Relaxed structures from a DFT study of interstitial O near the interface of HfO2/SiO2 on Si(001)

They can include metastable forms and reference structures, such as a clean host or a free molecule. Learned potentials proposed many of the starting structures, and made any amorphous part.

A periodic cell (H4Hf33O131Si122, charge -2), relaxed in r2SCAN:
290
Lattice="10.8885 0 0 0 10.8885 0 1.0762 -0.3654 37.9438" pbc="T T T"
O 2.876 2.743 0.154
O 8.335 8.126 0.195
Si 9.486 9.275 0.235
Si 4.058 3.869 0.269
Si 2.026 7.054 0.349
Si 1.616 1.743 0.418
Si 4.126 9.397 0.397
Si 7.535 1.806 0.548
Si 7.22 6.98 0.481
Si 9.21 3.591 0.589
Si 0.269 8.16 1.518
Si 2.857 0.063 1.6
Si 5.704 2.798 1.635
Si 8.518 0.034 1.694
Si 3.057 5.48 1.703
Si 5.658 8.212 1.728
Si 0.127 2.783 1.847
Si 8.336 5.398 1.781
Si 4.302 1.395 2.959
Si 9.813 6.812 2.979
Si 1.555 9.544 2.979
Si 7.064 9.592 3.028
Si 6.954 4.12 3.143
Si 1.59 4.179 3.057
Si 4.367 6.823 3.113
Si 9.809 1.311 3.18
Si 5.661 0.048 4.368
Si 8.376 2.725 4.426
Si 2.96 2.759 4.36
Si 0.244 5.513 4.426
Si 2.94 8.21 4.37
Si 8.434 8.187 4.352
Si 0.288 -0.033 4.475
Si 5.674 5.488 4.517
Si 4.314 9.566 5.746
Si 1.637 1.394 5.771
Si 7.01 1.386 5.77
Si 4.281 4.104 5.787
Si 9.762 4.112 5.759
Si 1.597 6.871 5.769
Si 7.086 6.858 5.788
Si 9.766 9.521 5.78
Si 2.983 0.043 7.144
Si 8.395 0.022 7.1
Si 0.244 2.751 7.116
Si 5.668 2.757 7.127
Si 2.942 5.5 7.12
Si 8.423 5.473 7.149
Si 5.692 8.216 7.122
Si 0.238 8.187 7.152
Si 4.343 1.407 8.509
Si 9.749 1.385 8.466
Si 1.588 4.146 8.473
Si 7.031 4.109 8.491
Si 4.326 6.838 8.482
Si 9.773 6.835 8.52
Si 1.605 9.558 8.491
Si 7.06 9.572 8.489
Si 11.088 0.005 9.823
Si 8.385 2.735 9.845
Si 2.984 2.82 9.816
Si 5.727 0.053 9.85
Si 5.685 5.482 9.854
Si 11.125 5.474 9.87
Si 2.987 8.211 9.852
Si 8.399 8.203 9.865
Si 1.59 1.423 11.055
Si 9.712 4.125 11.192
Si 7.028 6.849 11.225
Si 1.607 6.854 11.206
Si 4.402 9.563 11.193
Si 7.062 1.378 11.273
Si 4.341 4.144 11.254
Si 9.738 9.555 11.261
Si 3.006 0.128 12.368
Si 11.097 2.704 12.424
Si 5.713 2.769 12.623
Si 8.379 5.503 12.59
Si 2.991 5.559 12.591
Si 5.741 8.224 12.645
Si 11.129 8.186 12.589
Si 8.354 -0.032 12.688
Si 1.559 4.096 13.71
Si 1.698 9.653 13.7
Si 4.326 1.354 13.892
Si 9.798 1.363 13.885
Si 7.022 4.158 14.015
Si 9.759 6.842 13.984
Si 4.279 6.967 14.029
Si 7.092 9.478 14.205
Si 2.68 2.568 15.033
Si 0.582 0.244 15.103
Si 10.952 5.189 15.11
Si 8.712 2.969 15.17
Si 3.342 8.867 15.166
Si 5.169 10.457 15.192
Si 5.84 5.791 15.313
O 1.601 1.448 15.514
O 9.854 4.06 15.633
Si 8.316 7.817 15.624
O 7.052 6.784 15.728
H 0.846 5.788 16.206
O 3.105 3.334 16.392
O 8.107 2.179 16.461
O 11.22 10.351 16.5
H 5.385 0.008 16.6
O 2.604 8.843 16.636
O 5.068 5.438 16.699
O 8.941 7.956 17.078
Si 1.276 9.388 17.443
O 6.543 3.677 17.841
O 11.273 8.147 17.804
Si 2.614 3.352 17.945
Si 7.849 2.726 17.981
O 9.982 5.777 18.003
O 1.103 3.951 18.056
Si 5.32 4.696 18.116
O 9.281 3.329 18.424
O 2.666 1.843 18.501
Si 9.951 7.381 18.459
O 3.866 4.156 18.631
Si 10.513 4.399 18.666
O 1.824 10.245 18.705
O 7.332 1.568 18.953
O 5.882 5.674 19.269
Si 2.006 0.76 19.498
O 8.735 7.853 19.609
O 11.431 1.351 19.896
O 10.911 7.132 19.949
O 6.582 10.163 19.923
Si 7.486 0.589 20.225
O 9.091 0.327 20.337
O 10.702 4.449 20.254
O 2.892 0.572 20.825
Si 6.413 5.349 20.771
O 7.816 4.59 20.944
Si 9.747 7.646 20.916
Si 10.334 1.064 21.027
Hf 5.896 8.952 21.29
O 6.427 6.86 21.427
O 5.313 4.36 21.474
O 7.035 1.2 21.646
O 3.151 5.81 21.666
O 9.945 2.397 21.931
Hf 9.635 4.463 21.851
O 9.96 8.89 21.895
O 4.101 8.26 22
O 2.934 3.153 22.124
O 9.21 6.544 22.097
O 1.465 7.809 22.135
Si 3.879 4.447 22.168
O 10.96 0.253 22.284
Si 2.903 7.23 22.39
O 7.269 9.044 22.603
O 5.007 10.512 22.573
Hf 3.2 0.999 22.724
O 11.335 4.851 23.106
Hf 11.429 9.253 23.164
Hf 7.466 7.108 23.292
O 2.45 10.012 23.337
Hf 6.544 0.753 23.525
O 1.572 1.829 23.632
O 4.937 2.003 23.649
O 3.844 4.646 23.827
Hf 10.405 1.554 23.905
O 6.649 5.241 23.86
O 8.36 1.869 24.016
O 9.023 4.531 24.011
Hf 1.848 3.808 24.116
O 3.193 7.214 24.062
Hf 4.299 9.225 24.123
O 5.709 7.644 24.22
Hf 10.371 5.946 24.728
O 11.379 7.786 24.677
O 10.604 10.627 24.742
O 8.698 7.383 24.839
Hf 7.503 3.582 24.948
O 6.095 10.119 24.907
Hf 5.044 5.902 24.995
O 3.658 0.355 25.101
O 11.026 3.03 25.239
O 1.317 5.433 25.494
O 6.572 1.606 25.585
Hf 4.543 2.183 25.715
O 2.714 3.008 25.88
O 5.595 4.008 25.88
Hf 2.078 7.295 25.975
O 3.611 8.772 26.038
O 6.643 6.29 26.432
O 3.72 6.016 26.51
O 8.569 9.731 26.514
O 9.751 5.966 26.641
Hf 6.78 -0.253 26.73
Hf 8.261 7.547 26.822
Hf 10.477 10.422 26.773
O 1.418 0.774 26.89
O 7.961 3.717 26.886
O 1.206 9.109 26.886
Hf 2.987 10.474 26.906
O 9.9 1.452 27.029
Hf 0.926 2.719 27.105
O 4.682 0.844 27.382
O 6.458 8.814 27.591
Hf 6.487 4.876 27.882
O 1.884 6.878 28.077
O 9.921 7.909 28.076
O 7.251 1.082 28.217
O 10.372 3.883 28.215
O 2.221 3.771 28.32
Hf 8.843 2.478 28.351
O 4.887 3.611 28.417
Hf 3.334 5.473 28.462
O 8.005 6.103 28.603
Hf 9.94 5.825 28.753
O 5.176 6.358 28.882
O 2.739 9.687 28.875
O 10.571 10.321 28.882
Hf 11.683 8.498 28.966
Hf 5.571 1.829 29.187
O 0.903 1.851 29.395
O 7.266 3.43 29.41
Hf 5.728 8.298 29.388
O 5.368 10.457 29.705
O 3.699 1.481 29.917
O 11.051 6.917 30.142
Hf 2.343 2.956 30.191
O 9.242 1.858 30.276
O 2.878 5.098 30.383
O 7.348 8.19 30.377
Hf 3.554 10.336 30.523
Hf 10.864 0.479 30.575
O 9.519 4.624 30.77
O 4.367 8.442 30.908
O 0.907 9.347 30.887
O 5.832 2.468 31.247
Hf 7.904 3.212 31.37
O 1.929 0.825 31.637
O 1.049 3.668 31.673
Si 7.691 8.396 31.936
Si 10.566 4.474 31.977
O 3.492 3.367 32.081
O 7.068 4.905 32.087
Hf 11.147 7.842 32.111
O 9.153 7.84 32.212
O 9.868 0.085 32.298
O 2.373 7.194 32.273
O 7.444 9.942 32.326
Hf 2.495 5.165 32.44
Si 4.817 2.578 32.515
O 11.215 5.792 32.639
O 7.794 1.702 32.657
O 3.208 9.819 32.737
O 6.492 7.576 32.769
Si 8.394 0.238 32.926
O 4.243 1.112 32.937
Hf 4.045 7.933 32.942
Si 2.736 0.454 33.013
O 4.72 5.925 32.955
O 9.771 3.564 33.099
Si 6.368 5.921 33.09
O 5.434 3.302 33.85
O 11.197 8.697 33.922
O 1.92 0.762 34.344
O 2.428 5.181 34.423
O 7.182 5.822 34.513
O 8.247 0.053 34.558
Si 9.981 3.426 34.743
O 3.412 7.607 34.825
O 11.503 2.871 35.108
O 8.789 2.5 35.292
O 9.631 4.898 35.309
O 9.258 7.454 35.252
Si 10.76 8.122 35.346
O 3.483 2.535 35.359
Si 5.109 2.793 35.371
Si 2.439 6.44 35.427
O 6.192 1.567 35.548
Si 1.954 1.946 35.453
Si 8.48 6.049 35.468
Si 7.804 1.233 35.562
O 11.822 6.969 35.749
O 5.443 3.812 36.611
O 10.81 9.221 36.586
O 1.869 1.262 36.928
O 2.877 5.883 36.903
O 7.86 6 36.977
O 8.151 0.767 37.068
H 5.85 9.604 37.131
H 10.787 3.662 37.216
O 4.122 7.894 37.87

A periodic cell (H4Hf33O131Si122, charge +2), relaxed in r2SCAN:
290
Lattice="10.8885 0 0 0 10.8885 0 1.0762 -0.3654 37.9438" pbc="T T T"
O 2.854 2.748 0.176
Si 4.039 3.866 0.243
O 8.325 8.126 0.226
Si 9.47 9.276 0.215
Si 2.016 7.049 0.322
Si 1.592 1.742 0.384
Si 4.118 9.4 0.376
Si 7.523 1.807 0.518
Si 7.209 6.972 0.456
Si 9.2 3.593 0.562
Si 0.256 8.154 1.526
Si 2.84 0.061 1.595
Si 5.688 2.789 1.636
Si 8.493 0.033 1.695
Si 3.036 5.473 1.707
Si 5.643 8.206 1.722
Si 0.102 2.776 1.842
Si 8.324 5.387 1.779
Si 4.282 1.388 2.947
Si 1.571 4.166 3.041
Si 9.796 6.803 2.966
Si 1.539 9.542 2.97
Si 7.046 9.582 3.014
Si 6.936 4.113 3.135
Si 4.349 6.818 3.1
Si 9.787 1.306 3.173
Si 5.642 0.039 4.371
Si 2.939 2.747 4.369
Si 8.356 2.719 4.439
Si 0.221 5.497 4.43
Si 2.92 8.203 4.38
Si 8.414 8.175 4.358
Si 0.265 -0.044 4.48
Si 5.651 5.477 4.52
Si 4.296 9.557 5.744
Si 1.612 1.38 5.771
Si 6.989 1.371 5.769
Si 4.261 4.092 5.786
Si 9.742 4.103 5.762
Si 7.064 6.844 5.784
Si 1.577 6.853 5.764
Si 9.745 9.507 5.778
Si 8.371 0.004 7.115
Si 0.222 2.737 7.133
Si 5.644 2.74 7.14
Si 2.918 5.48 7.135
Si 5.67 8.201 7.135
Si 2.959 0.028 7.158
Si 8.398 5.46 7.162
Si 0.213 8.168 7.162
Si 4.319 1.389 8.517
Si 9.723 1.371 8.47
Si 1.569 4.123 8.487
Si 7.007 4.093 8.493
Si 4.303 6.819 8.485
Si 9.749 6.819 8.529
Si 1.579 9.538 8.491
Si 7.034 9.553 8.498
Si 11.063 -0.012 9.839
Si 2.96 2.793 9.848
Si 5.699 0.034 9.876
Si 8.354 2.716 9.866
Si 5.656 5.456 9.873
Si 11.104 5.453 9.891
Si 2.958 8.19 9.865
Si 8.373 8.184 9.888
Si 1.569 1.386 11.078
Si 9.691 4.098 11.199
Si 1.591 6.83 11.218
Si 6.996 6.825 11.23
Si 4.364 9.541 11.199
Si 7.03 1.366 11.292
Si 4.323 4.113 11.278
Si 9.71 9.545 11.27
Si 2.973 0.094 12.427
Si 11.069 2.665 12.458
Si 2.968 5.525 12.62
Si 8.346 5.468 12.606
Si 11.112 8.178 12.596
Si 8.332 -0.034 12.713
Si 5.682 2.738 12.678
Si 5.689 8.193 12.655
Si 1.534 4.058 13.725
Si 1.675 9.607 13.752
Si 4.286 1.32 13.95
Si 9.789 1.328 13.932
Si 7.015 4.126 14.045
Si 9.742 6.824 13.953
Si 4.251 6.933 14.053
Si 7.008 9.492 14.175
Si 2.625 2.534 15.099
Si 10.951 5.194 15.113
Si 0.56 0.183 15.192
Si 8.732 2.965 15.226
Si 5.842 5.774 15.347
Si 3.28 8.785 15.254
Si 5.105 10.419 15.274
Si 8.252 7.854 15.503
O 1.565 1.397 15.599
O 9.852 4.085 15.671
O 7.063 6.771 15.753
H 0.857 5.82 16.188
O 3.047 3.346 16.426
O 8.176 2.184 16.533
O 11.204 10.236 16.567
H 5.392 -0.034 16.668
O 5.087 5.441 16.736
O 2.488 8.652 16.697
O 8.909 8.106 16.976
Si 1.287 9.363 17.571
O 6.475 3.59 17.842
Si 7.845 2.741 18.034
Si 2.58 3.392 17.99
O 10.025 5.92 17.981
O 1.057 3.99 18.075
Si 5.306 4.668 18.145
Si 9.789 7.506 18.23
O 11.226 8.244 18.225
O 9.221 3.487 18.491
O 2.675 1.903 18.576
O 3.822 4.222 18.646
Si 10.496 4.511 18.67
O 1.975 10.282 18.691
O 7.402 1.545 18.988
O 5.943 5.588 19.303
Si 2.076 0.77 19.555
O 9.013 7.757 19.647
O 0.577 1.292 19.911
O 6.668 10.082 19.952
O 10.722 4.768 20.229
Si 7.53 0.551 20.251
O 9.135 0.269 20.371
Si 6.386 5.197 20.822
O 2.948 0.576 20.886
Si 10.365 1.051 21.047
O 7.829 4.526 21.047
O 1.874 7.833 21.095
Si 9.205 8.001 21.251
Hf 6.024 8.827 21.315
O 5.296 4.148 21.44
O 6.405 6.677 21.509
O 10.398 8.936 21.614
O 7.109 1.189 21.66
O 3.282 5.733 21.663
Hf 9.697 4.474 21.837
O 9.996 2.432 21.881
O 4.221 8.232 21.973
O 9.3 6.582 22.081
O 7.872 8.607 22.065
O 2.862 3.122 22.172
Si 3.9 4.348 22.205
Si 2.978 7.208 22.242
O 10.967 0.295 22.347
O 1.308 7.419 22.461
O 5.375 10.3 22.565
Hf 3.14 1.027 22.812
O 11.261 4.773 23.153
Hf 11.497 9.315 23.215
O 2.519 9.902 23.251
Hf 7.569 6.643 23.354
Hf 6.566 0.849 23.545
O 4.898 1.966 23.582
O 1.558 1.809 23.717
O 6.449 5.012 23.806
O 3.832 4.578 23.862
Hf 10.4 1.571 23.962
O 8.388 2.005 24.006
O 8.837 4.874 23.95
O 3.325 7.213 24.002
O 5.89 7.617 24.071
Hf 4.421 9.152 24.082
Hf 1.837 3.825 24.171
Hf 10.418 6.024 24.741
O 11.426 7.842 24.703
O 10.607 10.605 24.727
O 8.733 7.461 24.789
O 6.195 10.149 24.883
O 3.663 0.342 25.006
Hf 7.477 3.618 25.014
Hf 5.012 5.928 24.965
O 10.982 3.078 25.265
O 1.376 5.482 25.448
O 6.567 1.671 25.547
Hf 4.527 2.204 25.706
O 2.695 2.998 25.897
O 5.566 4.01 25.925
Hf 2.152 7.322 25.986
O 3.701 8.774 26
O 6.698 6.253 26.31
O 3.751 6.026 26.501
O 8.581 9.77 26.513
O 9.772 5.976 26.607
Hf 6.79 -0.255 26.747
O 1.427 0.77 26.839
Hf 8.28 7.585 26.778
Hf 10.496 10.412 26.804
O 7.977 3.75 26.908
O 1.266 9.123 26.857
Hf 2.999 10.473 26.868
O 9.902 1.446 27.021
Hf 0.922 2.708 27.154
O 4.668 0.877 27.325
O 6.484 8.797 27.544
Hf 6.492 4.914 27.885
O 9.965 7.943 28.001
O 1.929 6.9 28.056
O 7.244 1.122 28.185
O 10.37 3.902 28.206
O 2.222 3.79 28.314
Hf 8.853 2.486 28.365
O 4.886 3.658 28.448
Hf 3.361 5.472 28.476
O 8.008 6.168 28.547
Hf 9.939 5.847 28.735
O 5.207 6.383 28.841
O 2.758 9.711 28.837
O 10.601 10.328 28.873
Hf 0.83 8.505 28.955
Hf 5.579 1.871 29.188
O 0.914 1.859 29.345
O 7.279 3.46 29.399
Hf 5.755 8.322 29.374
O 5.383 10.468 29.637
O 3.714 1.496 29.896
O 11.051 6.938 30.106
Hf 2.347 2.966 30.187
O 9.26 1.871 30.269
O 2.89 5.116 30.372
O 7.371 8.208 30.36
Hf 3.577 10.349 30.493
Hf 10.886 0.488 30.576
O 9.521 4.655 30.742
O 4.388 8.461 30.88
O 0.932 9.359 30.868
O 5.846 2.479 31.232
Hf 7.915 3.233 31.375
O 1.932 0.856 31.606
O 1.049 3.685 31.648
Si 10.569 4.5 31.949
Si 7.7 8.408 31.926
O 3.498 3.381 32.058
O 7.064 4.916 32.074
Hf 11.153 7.861 32.101
O 9.162 7.851 32.203
O 9.875 0.084 32.275
O 2.383 7.21 32.253
O 7.446 9.954 32.309
Hf 2.505 5.183 32.433
Si 4.822 2.592 32.496
O 7.808 1.713 32.647
O 11.224 5.813 32.614
O 6.493 7.587 32.746
O 3.207 9.836 32.695
Si 8.401 0.244 32.909
O 4.246 1.125 32.914
O 4.714 5.94 32.939
Hf 4.05 7.953 32.928
Si 2.739 0.47 32.983
O 9.764 3.588 33.068
Si 6.363 5.936 33.074
O 5.433 3.315 33.834
O 11.204 8.706 33.913
O 1.919 0.773 34.314
O 2.418 5.19 34.412
O 8.26 0.058 34.542
O 7.176 5.835 34.498
Si 9.978 3.438 34.713
O 3.412 7.619 34.812
O 11.5 2.885 35.085
O 8.793 2.511 35.278
Si 5.106 2.794 35.345
O 9.632 4.908 35.289
O 9.256 7.465 35.252
Si 10.759 8.128 35.33
Si 1.948 1.958 35.42
O 3.482 2.538 35.354
Si 8.48 6.056 35.442
Si 2.437 6.454 35.406
Si 7.807 1.242 35.531
O 6.194 1.576 35.53
O 11.826 6.988 35.756
O 5.432 3.807 36.602
O 10.797 9.226 36.581
O 1.853 1.273 36.903
O 2.876 5.881 36.886
O 8.141 0.773 37.048
O 7.862 5.996 36.96
H 5.84 9.607 37.112
H 10.794 3.679 37.202
O 4.109 7.896 37.88

A periodic cell (H4Hf33O131Si122), relaxed in r2SCAN:
290
Lattice="10.8885 0 0 0 10.8885 0 1.0762 -0.3654 37.9438" pbc="T T T"
O 2.864 2.736 0.128
O 8.327 8.119 0.18
Si 9.472 9.274 0.245
Si 4.044 3.861 0.271
Si 1.601 1.74 0.405
Si 2.014 7.054 0.36
Si 4.113 9.394 0.403
Si 7.21 6.978 0.48
Si 7.522 1.805 0.554
Si 9.193 3.586 0.59
Si 0.253 8.155 1.526
Si 2.837 0.059 1.6
Si 5.685 2.788 1.639
Si 8.497 0.027 1.699
Si 3.04 5.471 1.705
Si 5.644 8.203 1.728
Si 0.112 2.774 1.841
Si 8.319 5.392 1.782
Si 4.282 1.386 2.963
Si 9.795 6.803 2.984
Si 1.54 9.538 2.986
Si 7.045 9.581 3.033
Si 6.938 4.111 3.146
Si 1.572 4.167 3.058
Si 4.353 6.812 3.115
Si 9.794 1.303 3.181
Si 5.641 0.035 4.372
Si 2.94 2.747 4.365
Si 8.36 2.714 4.429
Si 0.225 5.499 4.429
Si 2.923 8.197 4.375
Si 8.415 8.175 4.357
Si 0.268 -0.043 4.482
Si 5.656 5.476 4.522
Si 1.617 1.381 5.779
Si 6.991 1.372 5.773
Si 4.262 4.09 5.793
Si 9.744 4.1 5.765
Si 7.069 6.845 5.795
Si 1.579 6.855 5.774
Si 9.745 9.507 5.786
Si 4.296 9.551 5.753
Si 8.372 0.006 7.107
Si 0.225 2.737 7.124
Si 5.647 2.739 7.131
Si 2.921 5.481 7.128
Si 5.672 8.2 7.13
Si 2.962 0.027 7.152
Si 8.403 5.459 7.155
Si 0.216 8.169 7.156
Si 4.325 1.389 8.518
Si 9.727 1.371 8.472
Si 1.572 4.125 8.487
Si 7.01 4.092 8.493
Si 4.304 6.819 8.488
Si 9.754 6.817 8.532
Si 1.58 9.538 8.495
Si 7.038 9.556 8.499
Si 11.067 -0.011 9.828
Si 2.965 2.794 9.834
Si 5.704 0.035 9.865
Si 8.358 2.717 9.85
Si 5.659 5.456 9.86
Si 11.108 5.452 9.882
Si 2.961 8.19 9.855
Si 8.378 8.187 9.875
Si 1.572 1.391 11.074
Si 9.694 4.095 11.198
Si 1.594 6.83 11.218
Si 7 6.826 11.224
Si 4.364 9.546 11.198
Si 7.037 1.368 11.287
Si 4.327 4.115 11.272
Si 9.716 9.546 11.268
Si 2.977 0.097 12.404
Si 11.072 2.667 12.438
Si 2.974 5.524 12.608
Si 8.35 5.472 12.581
Si 5.691 8.193 12.634
Si 11.119 8.183 12.582
Si 8.339 -0.029 12.699
Si 5.687 2.739 12.66
Si 1.54 4.051 13.72
Si 1.679 9.618 13.749
Si 4.289 1.322 13.936
Si 9.794 1.336 13.932
Si 9.743 6.827 13.943
Si 7.021 4.131 14.035
Si 4.263 6.93 14.05
Si 7.013 9.492 14.163
Si 2.634 2.526 15.076
Si 10.948 5.193 15.083
Si 0.566 0.194 15.169
Si 8.736 2.979 15.196
Si 3.289 8.784 15.226
Si 5.104 10.411 15.246
Si 5.856 5.776 15.318
Si 8.249 7.856 15.475
O 1.577 1.398 15.618
O 9.853 4.094 15.688
O 7.067 6.773 15.775
H 0.849 5.819 16.167
O 3.064 3.335 16.419
O 8.182 2.203 16.525
H 5.377 -0.044 16.648
O 11.205 10.255 16.567
O 5.11 5.425 16.725
O 2.501 8.663 16.692
O 8.91 8.11 16.967
Si 1.294 9.373 17.54
O 6.484 3.58 17.897
Si 7.864 2.741 18.018
Si 2.595 3.393 17.968
O 10.033 5.93 18.001
O 1.072 3.991 18.083
Si 5.312 4.67 18.13
Si 9.798 7.522 18.205
O 11.234 8.258 18.222
O 9.233 3.488 18.51
O 2.685 1.914 18.591
O 3.829 4.225 18.645
Si 10.509 4.513 18.654
O 1.973 10.28 18.693
O 7.449 1.532 18.981
O 5.935 5.598 19.304
Si 2.076 0.769 19.54
O 9.03 7.772 19.645
O 0.577 1.293 19.913
O 6.675 10.088 19.963
O 10.733 4.76 20.227
Si 7.542 0.557 20.25
O 9.139 0.254 20.417
Si 6.384 5.198 20.812
O 2.938 0.581 20.889
Si 10.379 1.049 21.054
O 7.827 4.533 21.064
O 1.874 7.85 21.119
Si 9.213 8.001 21.243
Hf 6.031 8.821 21.305
O 5.296 4.152 21.447
O 6.401 6.674 21.515
O 10.393 8.938 21.646
O 7.103 1.204 21.655
O 3.28 5.742 21.672
Hf 9.707 4.476 21.82
O 10.006 2.429 21.895
O 4.228 8.235 21.984
O 9.309 6.582 22.081
O 7.873 8.598 22.062
O 2.859 3.131 22.18
Si 3.9 4.355 22.206
Si 2.983 7.216 22.254
O 10.998 0.302 22.354
O 1.311 7.42 22.481
O 5.393 10.293 22.566
Hf 3.137 1.029 22.804
O 11.261 4.771 23.16
Hf 11.505 9.319 23.226
Hf 7.575 6.636 23.346
O 2.532 9.903 23.261
Hf 6.57 0.853 23.537
O 4.898 1.963 23.578
O 1.568 1.813 23.73
O 6.452 5.011 23.813
O 3.836 4.583 23.866
Hf 10.408 1.578 23.963
O 8.395 2.005 24.011
O 8.84 4.879 23.961
O 3.332 7.218 24.011
O 5.898 7.614 24.079
Hf 4.434 9.155 24.085
Hf 1.842 3.829 24.177
Hf 10.421 6.029 24.743
O 11.429 7.849 24.718
O 10.611 10.61 24.733
O 8.733 7.462 24.79
O 6.205 10.154 24.886
O 3.673 0.344 25.016
Hf 7.483 3.62 25.019
Hf 5.019 5.929 24.972
O 10.989 3.079 25.273
O 6.571 1.675 25.545
O 1.38 5.488 25.451
Hf 4.531 2.202 25.706
O 2.703 3.004 25.904
O 5.571 4.012 25.931
Hf 2.16 7.326 25.996
O 3.709 8.778 26.007
O 6.702 6.258 26.318
O 3.756 6.028 26.506
O 8.588 9.776 26.518
O 9.778 5.985 26.61
Hf 6.797 -0.244 26.75
O 1.436 0.772 26.842
Hf 8.287 7.589 26.78
Hf 10.504 10.415 26.813
O 7.984 3.756 26.911
O 1.277 9.129 26.866
Hf 3.009 10.476 26.878
O 9.909 1.448 27.033
Hf 0.931 2.711 27.166
O 4.678 0.882 27.329
O 6.486 8.811 27.549
Hf 6.501 4.92 27.893
O 9.973 7.953 28.003
O 1.943 6.91 28.063
O 7.252 1.134 28.186
O 10.378 3.911 28.206
O 2.231 3.798 28.318
Hf 8.863 2.494 28.376
O 4.896 3.67 28.457
Hf 3.372 5.477 28.489
O 8.016 6.178 28.55
Hf 9.947 5.854 28.746
O 5.217 6.393 28.846
O 2.768 9.724 28.85
O 10.609 10.334 28.879
Hf 0.837 8.511 28.969
Hf 5.589 1.881 29.202
O 0.922 1.867 29.344
O 7.291 3.471 29.405
Hf 5.757 8.334 29.384
O 5.397 10.488 29.65
O 3.719 1.509 29.89
O 11.063 6.941 30.104
Hf 2.352 2.976 30.198
O 9.274 1.881 30.271
O 2.898 5.119 30.377
O 7.374 8.215 30.362
Hf 3.59 10.364 30.509
Hf 10.895 0.495 30.587
O 9.532 4.668 30.738
O 4.394 8.476 30.882
O 0.929 9.365 30.877
O 5.847 2.499 31.235
Hf 7.924 3.247 31.393
O 1.938 0.864 31.603
O 1.051 3.691 31.651
Si 7.707 8.409 31.931
Si 10.573 4.508 31.955
O 3.501 3.386 32.063
O 7.066 4.93 32.071
Hf 11.162 7.872 32.131
O 9.169 7.849 32.189
O 9.878 0.094 32.276
O 2.391 7.216 32.253
O 7.459 9.956 32.31
Si 4.827 2.6 32.51
Hf 2.512 5.189 32.457
O 7.806 1.711 32.627
O 11.232 5.82 32.615
O 6.498 7.593 32.748
O 3.202 9.841 32.693
Si 8.405 0.25 32.92
O 4.253 1.12 32.885
O 4.719 5.948 32.939
Si 2.74 0.478 32.99
Hf 4.051 7.958 32.952
O 9.755 3.598 33.061
Si 6.37 5.941 33.087
O 5.438 3.317 33.842
O 11.191 8.723 33.921
O 1.919 0.781 34.311
O 2.432 5.205 34.418
O 8.258 0.069 34.544
O 7.181 5.84 34.501
Si 9.977 3.443 34.722
O 3.409 7.624 34.809
O 11.502 2.887 35.062
O 9.252 7.471 35.232
O 3.481 2.544 35.322
O 8.781 2.516 35.251
O 9.633 4.918 35.275
Si 1.95 1.96 35.436
Si 5.109 2.8 35.37
Si 2.436 6.46 35.435
Si 10.749 8.143 35.353
O 6.193 1.572 35.518
Si 8.479 6.065 35.465
Si 7.806 1.246 35.555
O 11.817 6.986 35.724
O 5.438 3.811 36.609
O 10.803 9.23 36.591
O 1.86 1.274 36.902
O 2.867 5.895 36.899
O 7.861 6 36.966
O 8.156 0.787 37.054
H 5.839 9.601 37.136
H 10.756 3.645 37.205
O 4.108 7.893 37.868
